[HSE06 on r2SCAN geometries] amorphous ternary oxide containing indium and gallium in a mole ratio of 3 to 1, O atom (bonded to 4 In at 2.10 to 2.24 Å), defect-free, quenched sample 4 (remark: such values missed their lab check; a learned potential made the glass): quadrupole coupling C_Q of ¹⁷O = -2.12 MHz